DFT results

NiAs-type ScTe (space group P63/mmc) / r²SCAN+rVV10, harmonic / DFT (r2SCAN) frequency of the lowest-lying period-doubling lattice mode (imaginary taken as negative) 50 cm^-1 / r2SCAN maximum zone-center phonon frequency without the nonanalytic correction 219 cm^-1 / lowest zone-centre optical mode frequency calculated with r2SCAN (negative if imaginary) 122 cm^-1 / mode-averaged phonon frequency ω$_{avg}$ from the r2SCAN meta-GGA 146 cm^-1 / vibrational zero-point energy at the r²SCAN level 27.2 meV per atom / ratio of the frequencies just above and just below the lowest phonon gap in r2SCAN (1 for a gapless spectrum) 1.06
Cu3TaTe4 (space group P-43m) / r²SCAN+rVV10, harmonic / DFT (r2SCAN) frequency of the lowest-lying period-doubling lattice mode (imaginary taken as negative) 37 cm^-1 / r2SCAN maximum zone-center phonon frequency without the nonanalytic correction 226 cm^-1 / lowest zone-centre optical mode frequency calculated with r2SCAN (negative if imaginary) 64 cm^-1 / mode-averaged phonon frequency ω$_{avg}$ from the r2SCAN meta-GGA 132 cm^-1 / vibrational zero-point energy at the r²SCAN level 24.5 meV per atom / ratio of the frequencies just above and just below the lowest phonon gap in r2SCAN (1 for a gapless spectrum) 1.04
La$_{5}$Zn$_{2}$O$_{2}$ (space group Ima2) / r²SCAN+rVV10, harmonic / DFT (r2SCAN) frequency of the lowest-lying period-doubling lattice mode (imaginary taken as negative) 17 cm^-1 / r2SCAN maximum zone-center phonon frequency without the nonanalytic correction 400 cm^-1 / lowest zone-centre optical mode frequency calculated with r2SCAN (negative if imaginary) 25 cm^-1 / mode-averaged phonon frequency ω$_{avg}$ from the r2SCAN meta-GGA 144 cm^-1 / vibrational zero-point energy at the r²SCAN level 26.9 meV per atom / ratio of the frequencies just above and just below the lowest phonon gap in r2SCAN (1 for a gapless spectrum) 1.1
CsAg$_{2}$NbSe$_{4}$ (space group Ama2) / r²SCAN+rVV10, harmonic / DFT (r2SCAN) frequency of the lowest-lying period-doubling lattice mode (imaginary taken as negative) -12 cm^-1 / r2SCAN maximum zone-center phonon frequency without the nonanalytic correction 316 cm^-1 / lowest zone-centre optical mode frequency calculated with r2SCAN (negative if imaginary) 23 cm^-1 / highest r2SCAN phonon frequency 321 cm^-1 / wavenumber of the largest imaginary mode at the r²SCAN level (written as negative, 0 if absent) -12 cm^-1
SrPt$_{2}$Cd$_{4}$ (space group P4$_{2}$/mnm) / r²SCAN+rVV10, harmonic / DFT (r2SCAN) frequency of the lowest-lying period-doubling lattice mode (imaginary taken as negative) 29 cm^-1 / r2SCAN maximum zone-center phonon frequency without the nonanalytic correction 167 cm^-1 / lowest zone-centre optical mode frequency calculated with r2SCAN (negative if imaginary) 44 cm^-1 / mode-averaged phonon frequency ω$_{avg}$ from the r2SCAN meta-GGA 101 cm^-1 / vibrational zero-point energy at the r²SCAN level 18.9 meV per atom / top-to-bottom frequency ratio of the lowest-lying gap in the r2SCAN+vdW phonon spectrum (set to 1 in the absence of a gap) 1
BiGa$_{2}$Se$_{4}$ (space group P4/nnc) / r²SCAN+rVV10, harmonic / DFT (r2SCAN) frequency of the lowest-lying period-doubling lattice mode (imaginary taken as negative) 21 cm^-1 / r2SCAN maximum zone-center phonon frequency without the nonanalytic correction 296 cm^-1 / lowest zone-centre optical mode frequency calculated with r2SCAN (negative if imaginary) 31 cm^-1 / mode-averaged phonon frequency ω$_{avg}$ from the r2SCAN meta-GGA 144 cm^-1 / vibrational zero-point energy at the r²SCAN level 26.8 meV per atom / top-to-bottom frequency ratio of the lowest-lying gap in the r2SCAN+vdW phonon spectrum (set to 1 in the absence of a gap) 1.049
laitakarite (Bi$_{4}$Se$_{3}$) / r²SCAN+rVV10, harmonic / DFT (r2SCAN) frequency of the lowest-lying period-doubling lattice mode (imaginary taken as negative) 15 cm^-1 / r2SCAN maximum zone-center phonon frequency without the nonanalytic correction 167 cm^-1 / lowest zone-centre optical mode frequency calculated with r2SCAN (negative if imaginary) 24 cm^-1 / mode-averaged phonon frequency ω$_{avg}$ from the r2SCAN meta-GGA 91 cm^-1 / vibrational zero-point energy at the r²SCAN level 16.9 meV per atom / ratio of the frequencies just above and just below the lowest phonon gap in r2SCAN (1 for a gapless spectrum) 1
TiSe$_{3}$ (space group P2$_{1}$/m) / r²SCAN+rVV10, harmonic / DFT (r2SCAN) frequency of the lowest-lying period-doubling lattice mode (imaginary taken as negative) 14 cm^-1 / r2SCAN maximum zone-center phonon frequency without the nonanalytic correction 336 cm^-1 / lowest zone-centre optical mode frequency calculated with r2SCAN (negative if imaginary) 43 cm^-1 / mode-averaged phonon frequency ω$_{avg}$ from the r2SCAN meta-GGA 168 cm^-1 / vibrational zero-point energy at the r²SCAN level 31.2 meV per atom / ratio of the frequencies just above and just below the lowest phonon gap in r2SCAN (1 for a gapless spectrum) 1.18
ordered GaSb$_{0.75}$As$_{0.25}$ (space group P-43m) / r²SCAN+rVV10, harmonic / DFT (r2SCAN) frequency of the lowest-lying period-doubling lattice mode (imaginary taken as negative) 45 cm^-1 / r2SCAN maximum zone-center phonon frequency without the nonanalytic correction 236 cm^-1 / lowest zone-centre optical mode frequency calculated with r2SCAN (negative if imaginary) 60 cm^-1 / mode-averaged phonon frequency ω$_{avg}$ from the r2SCAN meta-GGA 155 cm^-1 / vibrational zero-point energy at the r²SCAN level 28.8 meV per atom / ratio of the frequencies just above and just below the lowest phonon gap in r2SCAN (1 for a gapless spectrum) 1.05
Ag$_{2}$S (space group Cmcm) / r²SCAN+rVV10, harmonic / DFT (r2SCAN) frequency of the lowest-lying period-doubling lattice mode (imaginary taken as negative) 17 cm^-1 / r2SCAN maximum zone-center phonon frequency without the nonanalytic correction 280 cm^-1 / lowest zone-centre optical mode frequency calculated with r2SCAN (negative if imaginary) 33 cm^-1 / mode-averaged phonon frequency ω$_{avg}$ from the r2SCAN meta-GGA 125 cm^-1 / vibrational zero-point energy at the r²SCAN level 23.3 meV per atom / ratio of the frequencies just above and just below the lowest phonon gap in r2SCAN (1 for a gapless spectrum) 1.53
La4O4Se3 (space group Amm2) / r²SCAN+rVV10, harmonic / DFT (r2SCAN) frequency of the lowest-lying period-doubling lattice mode (imaginary taken as negative) 25 cm^-1 / r2SCAN maximum zone-center phonon frequency without the nonanalytic correction 477 cm^-1 / lowest zone-centre optical mode frequency calculated with r2SCAN (negative if imaginary) 41 cm^-1 / mode-averaged phonon frequency ω$_{avg}$ from the r2SCAN meta-GGA 215 cm^-1 / vibrational zero-point energy at the r²SCAN level 40.0 meV per atom / ratio of the frequencies just above and just below the lowest phonon gap in r2SCAN (1 for a gapless spectrum) 1.21
ordered ZnSnSb$_{0.5}$As$_{1.5}$ (space group C2) / r²SCAN+rVV10, harmonic / DFT (r2SCAN) frequency of the lowest-lying period-doubling lattice mode (imaginary taken as negative) 44 cm^-1 / r2SCAN maximum zone-center phonon frequency without the nonanalytic correction 237 cm^-1 / lowest zone-centre optical mode frequency calculated with r2SCAN (negative if imaginary) 58 cm^-1 / mode-averaged phonon frequency ω$_{avg}$ from the r2SCAN meta-GGA 150 cm^-1 / vibrational zero-point energy at the r²SCAN level 27.9 meV per atom / ratio of the frequencies just above and just below the lowest phonon gap in r2SCAN (1 for a gapless spectrum) 1
SrPt2 (space group Fd-3m) / r²SCAN+rVV10, harmonic / DFT (r2SCAN) frequency of the lowest-lying period-doubling lattice mode (imaginary taken as negative) 57 cm^-1 / r2SCAN maximum zone-center phonon frequency without the nonanalytic correction 197 cm^-1 / lowest zone-centre optical mode frequency calculated with r2SCAN (negative if imaginary) 85 cm^-1 / mode-averaged phonon frequency ω$_{avg}$ from the r2SCAN meta-GGA 115 cm^-1 / vibrational zero-point energy at the r²SCAN level 21.4 meV per atom / top-to-bottom frequency ratio of the lowest-lying gap in the r2SCAN+vdW phonon spectrum (set to 1 in the absence of a gap) 1
Ba3Zn2Sb4 (space group C2/m) / r²SCAN+rVV10, harmonic / DFT (r2SCAN) frequency of the lowest-lying period-doubling lattice mode (imaginary taken as negative) 31 cm^-1 / r2SCAN maximum zone-center phonon frequency without the nonanalytic correction 183 cm^-1 / lowest zone-centre optical mode frequency calculated with r2SCAN (negative if imaginary) 51 cm^-1 / mode-averaged phonon frequency ω$_{avg}$ from the r2SCAN meta-GGA 98 cm^-1 / vibrational zero-point energy at the r²SCAN level 18.2 meV per atom / ratio of the frequencies just above and just below the lowest phonon gap in r2SCAN (1 for a gapless spectrum) 1.15
Y$_{3}$Ni$_{4}$Zn$_{2}$ (space group Amm2) / r²SCAN+rVV10, harmonic / DFT (r2SCAN) frequency of the lowest-lying period-doubling lattice mode (imaginary taken as negative) 46 cm^-1 / r2SCAN maximum zone-center phonon frequency without the nonanalytic correction 235 cm^-1 / lowest zone-centre optical mode frequency calculated with r2SCAN (negative if imaginary) 75 cm^-1 / mode-averaged phonon frequency ω$_{avg}$ from the r2SCAN meta-GGA 137 cm^-1 / vibrational zero-point energy at the r²SCAN level 25.5 meV per atom / ratio of the frequencies just above and just below the lowest phonon gap in r2SCAN (1 for a gapless spectrum) 1.12